DFT results

Crystal  Space group  System  Theory  Remark  Result
RuGeSi(0 0 1) slab  No. 129  10.7 Å thin film  DFT (LDA)  doubtful  DOS within ~0.2 eV of EF 0.328 states/eV per atom
SrAuZn3 intermetallic  No. 107  (1 0 0) face, 8.5 Å thin film  DFT (r2SCAN)  -  DOS within ~0.2 eV of EF 0.538 states/eV per atom
bismuth arsenide BiAs3  No. 166  (0001) face, 7.3 Å thin film  DFT (PBEsol)  doubtful  DOS within ~0.2 eV of EF 0.200 states/eV per atom
Y4Ag3Zn intermetallic  No. 123  -  hybrid DFT (HSE06)  -  DOS within ~0.2 eV of EF 0.542 states/eV per atom
AsP  No. 10  2D slab, 3 layers thick  rVV10  -  DOS within ~0.2 eV of EF 0.185 states/eV per atom
Y4CS3  No. 139  -  r2SCAN+D3(BJ)  -  DOS within ~0.2 eV of EF 0.288 states/eV per atom
ThSi2-type YSi2  I41/amd  -  r2SCAN-L  -  DOS within ~0.2 eV of EF 0.424 states/eV per atom
Ti3W4  Fmm2  (010) surface, 11.3 Å film  r2SCAN+rVV10  -  DOS within ~0.2 eV of EF 1.181 states/eV per atom
TiNbVIr intermetallic  -  film, in (110) orientation,, thickness ≈ 13 Å, Co substituted for the outermost Ir  hybrid DFT (HSE06)  -  DOS within ~0.2 eV of EF 0.598 states/eV per atom
InSnBi  I4mm  (100) surface, 9.0 Å film  DFT (r2SCAN)  doubtful  DOS within ~0.2 eV of EF 0.514 states/eV per atom
Pd5AgZn4 intermetallic  No. 123  -  DFT (PBEsol)  -  DOS within ~0.2 eV of EF 0.235 states/eV per atom; Hill shear modulus 56.82 GPa; isotropic Young's modulus in the Voigt–Reuss–Hill (VRH) scheme 152.8 GPa; elastic stiffness coefficient c11 240.1 GPa; elastic stiffness coefficient c12 105.9 GPa; elastic stiffness coefficient c13 149.7 GPa
LuHCl  No. 166  2D slab, 3 layers thick  vdW-DF-cx  -  DOS within ~0.2 eV of EF 0.141 states/eV per atom
LaPtGa2Al intermetallic  No. 44  -  hybrid DFT (HSE06)  -  DOS within ~0.2 eV of EF 0.384 states/eV per atom
V2Ni3 intermetallic  No. 63  (0 0 1) face, 4.1 Å thin film  DFT (r2SCAN)  -  DOS within ~0.2 eV of EF 0.960 states/eV per atom; spin polarization P close to the Fermi level 19.09 %; highest spin moment of any atom 1.043 μB
MgPd3Cu2 intermetallic  No. 164  -  DFT (r2SCAN)  -  DOS within ~0.2 eV of EF 0.202 states/eV per atom
Pd5Ag3 intermetallic  No. 69  (1 1 0) face, 9.1 Å thin film  hybrid DFT (HSE06)  -  DOS within ~0.2 eV of EF 0.380 states/eV per atom